First-principles data

formula & case & theory & remark & initial-state zinc 1s core-electron binding energy minus its mean value in the film without defects [eV] & change in the atom's initial-state Zn 1s binding energy on introducing the defect [eV] \\
\hline
amorphous gallium zinc oxide with an atomic Ga:Zn ratio of 1:2 & Zn atom (bonded to 4 O; 3.43 Å from the defect) at interstitial H (charge -1; as H on metal; nearest metals Zn at 1.6 Å, Zn at 1.7 Å, Zn at 2.0 Å, Zn at 2.7 Å and Zn at 3.4 Å) & r²SCAN & not checked against measurements; a learned potential made the glass; usually not the lowest form at this charge; without the cell's charged background, about 0.2 eV higher per unit of positive charge; with the core hole its sign may differ & -0.24 & -0.21 \\
amorphous gallium zinc oxide with an atomic Ga:Zn ratio of 1:5 & Zn atom (bonded to 4 O; 3.56 Å from the defect) at an O vacancy with one H 2.4 Å away (charge -1; as H on metal; the missing O was bonded to 4 Zn; the metals nearest to the vacant site are Zn at 1.6 Å, Zn at 1.6 Å, Zn at 1.8 Å, Zn at 2.3 Å and Zn at 3.2 Å) & r²SCAN & not checked against measurements; a learned potential made the glass; the structure isn't a minimum in HSE06; it may ionize in a larger cell; metals trap two of the electrons, and in HSE06 such forms are almost never as stable as charge +1; without the cell's charged background, about 0.2 eV higher per unit of positive charge; with the core hole its sign may differ & 0.12 & -0.01 \\
amorphous indium zinc oxide with an atomic In:Zn ratio of 1:5 & Zn atom (bonded to 4 O; 3.71 Å from the defect) at an O vacancy (charge +2; the missing O was bonded to 2 In and 2 Zn; nearest metals In at 2.2 Å, Zn at 2.2 Å, In at 2.4 Å, Zn at 2.5 Å and Zn at 3.2 Å) & r²SCAN & not checked against measurements; a learned potential made the glass; the structure isn't a minimum in HSE06; without the cell's charged background, about 0.2 eV higher per unit of positive charge; with the core hole its sign may differ & -0.20 & 0.27 \\
amorphous indium zinc oxide with an atomic In:Zn ratio of 1:3 & Zn atom (bonded to 4 O and 1 H; to 5 O without the defect; 2.13 Å from the defect) at interstitial H (charge -1; as H on metal; nearest metals Zn at 1.5 Å, Zn at 1.8 Å, Zn at 2.1 Å, Zn at 2.7 Å and Zn at 3.1 Å) & r²SCAN & not checked against measurements; a learned potential made the glass; usually not the lowest form at this charge; without the cell's charged background, about 0.2 eV higher per unit of positive charge; with the core hole its sign may differ & 0.34 & -0.01 \\
amorphous indium zinc oxide with an atomic In:Zn ratio of 1:1 & Zn atom (bonded to 4 O; 2.59 Å from the defect) at an O vacancy holding two H (charge 0; as two H on metals; the missing O was bonded to 3 In; nearest metals In at 1.9 Å, In at 2.3 Å, In at 2.4 Å, Zn at 3.2 Å and Zn at 3.3 Å) & r²SCAN & not checked against measurements; a learned potential made the glass; includes a lasting rearrangement of the glass; with the core hole its sign may differ & 0.01 & -0.24 \\
amorphous In-Ga-Zn-O (In:Ga:Zn = 1:3:2) & Zn atom (bonded to 4 O; 2.82 Å from the defect) at interstitial H (charge -1; as a hydroxyl; nearest metals Ga at 2.4 Å, Zn at 2.5 Å, In at 2.6 Å, Zn at 2.8 Å and Zn at 2.8 Å) & r²SCAN & not checked against measurements; a learned potential made the glass; metals trap two of the electrons, and in HSE06 such forms are almost never as stable as charge +1; without the cell's charged background, about 0.2 eV higher per unit of positive charge; with the core hole its sign may differ & 0.06 & -0.12 \\
amorphous indium zinc oxide with an atomic In:Zn ratio of 5:1 & Zn atom (bonded to 5 O; to 4 O without the defect; 2.69 Å from the defect) at an O vacancy with one H 2.8 Å away (charge -1; as H on metal; the missing O was bonded to 2 In and 1 Zn; the metals nearest to the vacant site are In at 1.8 Å, Zn at 1.9 Å, In at 2.5 Å, Zn at 2.7 Å and In at 3.6 Å) & r²SCAN & not checked against measurements; a learned potential made the glass; it may ionize in a larger cell; metals trap two of the electrons, and in HSE06 such forms are almost never as stable as charge +1; without the cell's charged background, about 0.2 eV higher per unit of positive charge; with the core hole its sign may differ & 0.02 & 0.13 \\
amorphous In-Ga-Zn-O (In:Ga:Zn = 1:3:6) & Zn atom (bonded to 4 O; 3.46 Å from the defect) at an O vacancy (charge 0; the missing O was bonded to 1 In, 1 Ga and 2 Zn; nearest metals In at 1.6 Å, Ga at 1.9 Å, Zn at 2.1 Å, Zn at 2.1 Å and Zn at 3.5 Å) & r²SCAN & not checked against measurements; a learned potential made the glass; with the core hole its sign may differ & -0.09 & -0.09 \\